Q: What does PBEsol give for RuCo3GeSi3 in R3, No. 146?
A: The lattice constant a is 6.353 Å, the lattice constant c is 7.932 Å, the density is 7.810 g/cm³ and the mean distance to the nearest neighbour is 2.330 Å.

Task: estimate the PBEsol result for Gd2B3C2 in Cmmm, No. 65 (uniaxial [001] strain of +1.5%).
Answer: lattice constant a 3.363 Å, lattice constant b 13.64 Å, lattice constant c 3.720 Å, density 7.220 g/cm³, mean distance to the nearest neighbour 1.780 Å and shortest distance from C to its first shell of neighbours 1.440 Å

Task: estimate the HSE06 result for Cu2GaFeO4 in P-6m2.
Answer: lattice constant a 3.008 Å, lattice constant c 22.89 Å, density 5.866 g/cm³, mean distance to the nearest neighbour 1.886 Å, shortest distance from Fe to its first shell of neighbours 2.022 Å and longest distance from Fe to its first shell of neighbours 2.022 Å

Task: estimate the HSE06+D3 result for dry ice (carbon dioxide) (external pressure of 0.5 GPa).
Answer: lattice constant a 5.577 Å, density 1.685 g/cm³, mean distance to the nearest neighbour 1.162 Å, shortest distance from O to its first shell of neighbours 1.162 Å, longest distance from O to its first shell of neighbours 1.162 Å and change in volume -5.422 %
Experimentally, CO2 (cubic, Pa-3) at ambient pressure has a density of 1.56 g/cm³ (194 K). Experimentally, CO2 (cubic, molecular centres on fcc lattice, Pa-3) has a = 5.56 Å.

Task: estimate the PBEsol result for FePd2Ni in P2/m, No. 10.
Answer: lattice constant a 4.497 Å, lattice constant b 2.671 Å, lattice constant c 4.611 Å, density 10.47 g/cm³, mean distance to the nearest neighbour 2.604 Å and β of the conventional cell 110.3 °

Q: What does r²SCAN+D3(BJ) give for Se2S in P21, No. 4 (external pressure of 4 GPa)?
A: The lattice constant a is 3.769 Å, the lattice constant b is 7.661 Å, the lattice constant c is 4.698 Å, the density is 4.653 g/cm³, the mean distance to the nearest neighbour is 2.219 Å and the shortest distance from Se to its first shell of neighbours is 2.207 Å.

Q: What does r²SCAN give for Cu3In2Sn in Amm2, No. 38?
A: The lattice constant a is 4.221 Å, the lattice constant b is 4.223 Å, the lattice constant c is 12.29 Å, the density is 8.172 g/cm³ and the mean distance to the nearest neighbour is 2.645 Å.

Task: estimate the r²SCAN+rVV10 result for chromium hexafluoride in R-3, No. 148 (external pressure of 2 GPa).
Answer: lattice constant a 4.581 Å, lattice constant c 12.60 Å, density 3.611 g/cm³, mean distance to the nearest neighbour 1.736 Å, shortest distance from Cr to its first shell of neighbours 1.736 Å and longest distance from Cr to its first shell of neighbours 1.736 Å

Q: What does PBEsol give for Fe3CoPtNi in P4mm, No. 99?
A: The lattice constant a is 2.650 Å, the lattice constant c is 10.15 Å, the density is 11.19 g/cm³ and the mean distance to the nearest neighbour is 2.482 Å.

Q: What does r²SCAN give for Sn2Ge3STe4 in C2/m, No. 12?
A: The lattice constant a is 14.24 Å, the lattice constant b is 4.277 Å, the lattice constant c is 10.37 Å, the density is 6.032 g/cm³, the mean distance to the nearest neighbour is 2.888 Å and the β of the conventional cell is 119.5 °.

Q: What does HSE06+D3 give for indium monoselenide in C2/m, No. 12?
A: The lattice constant a is 11.52 Å, the lattice constant b is 4.073 Å, the lattice constant c is 5.109 Å, the density is 5.697 g/cm³, the mean distance to the nearest neighbour is 2.663 Å and the β of the conventional cell is 109.6 °.
Experiment gives InSe (phase not stated) a density of 5.55 g/cm³.

Q: What does r²SCAN give for Si5S6 in C2/m, No. 12 (uniaxial [100] strain of +1.6%)?
A: The lattice constant a is 6.333 Å, the density is 2.722 g/cm³ and the mean transverse strain is 0.197 %.